Task: estimate the r2SCAN+rVV10 result for Y2BiO2(101) (I4/mmm) deposited on Al4C3(0001) (R-3m) (remark: this method failed a lab check: work of separation).
Answer: work per unit area to separate the interface into two free surfaces 0.909 J/m^2

Q: What does DFT (r2SCAN) give for Tm10In3Bi3 in #189?
A: The energy liberated by reaction with solid Al is 0.82 eV per Al atom and the relative mass increase Δm/m0 for the first Al uptake step is 1.7 %.